| Compound | Space group | Case | Theory | Remark | Result |
|---|---|---|---|---|---|
| PtLiRbCl6 | P312, no. 149 | - | r2SCAN+rVV10 | - | electron effective mass for density of states calculations 13 m0; N_C (300 K) 1.2e+21 cm⁻³; energy separation between the two lowest conduction bands 0.02 eV; hole effective mass 8.3 m0; hole DOS mass m_dh 13 m0; N_V (300 K) 1.1e+21 cm⁻³ |
| BaMgSn | Pnma | 119Sn Mössbauer spectrum | DFT (r2SCAN) | - | isomer shift at Sn nuclei (CaSnO3 or SnO2 standard) 1.83 mm/s; quadrupolar splitting for Sn -0.60 mm/s; electric field gradient (EFG) V_zz at tin nuclei 6.41 ×10²¹ V/m²; asymmetry parameter η of the Sn EFG tensor 0.90 |
| Dion–Jacobson layered perovskite Nb3Ca2RbO10 | - | - | DFT (r2SCAN) | - | first-neighbor distance r(Nb–O) 1.77 angstrom; first-neighbor distance r(Ca–O) 2.51 angstrom; first-neighbor distance r(Rb–O) 3.15 angstrom |
| triclinic Ca2P2O7·2H2O | - | - | DFT (r2SCAN) | - | mean Bader basin volume V_Bader of Ca 12.1 Å^3; mean Bader basin volume V_Bader of H 1.8 Å^3; mean Bader basin volume V_Bader of P 2.8 Å^3; mean Bader basin volume V_Bader of O 16.3 Å^3 |
| RbK2Tb(PO4)2 | P-3m1 | - | DFT (r2SCAN) | - | conduction-band effective mass 0.49 m0 |
| Ni3Pr2Ge5 | Ibam, no. 72 | - | DFT (r2SCAN) | 4f levels left out | calculated bandgap 0.00 eV |
| Pd3RhBa2Sb4 | P-4m2, no. 115 | - | DFT (r2SCAN) | - | imaginary part of the interband dielectric function at 3 eV 7.5; imaginary part of the interband dielectric function at 5 eV 8.0 |
| HgTlAsS3 | Cmce, no. 64 | - | r2SCAN+rVV10 shifted to the HSE06 gap | - | RI at 589 nm (along a) 2.98; n_b(589 nm) 3.07; refractive index for 589 nm light polarised parallel to the c-axis 3.01 |
| BiSc6Sb3As2 | C2/m, no. 12 | - | DFT (r2SCAN) | - | 4p-projected local density of states at the Fermi level per eV per arsenic atom 0.056 |
| La5AsS5 | C2/m, no. 12 | - | r2SCAN+rVV10 | - | elastic tensor component C46 -0.7 GPa |
| RuZnLa2O6 | R-3, no. 148 | - | DFT (r2SCAN) | - | ⟨q_Bader⟩(La) 2.15 e; ⟨q_Bader⟩(Zn) 1.39 e; ⟨q_Bader⟩(Ru) 1.79 e; ⟨q_Bader⟩(O) -1.25 e |
| ZnCaBaAs2 | Cmc2_1, no. 36 | - | r2SCAN+rVV10 | - | ratio of bulk modulus to shear modulus 1.57; v_l 4.30 km s⁻¹; S-wave velocity V_S 2.53 km s⁻¹; Debye velocity 2.80 km s⁻¹; Debye characteristic temperature 280 K; lower limit of lattice thermal conductivity 0.59 W m-1 K-1 |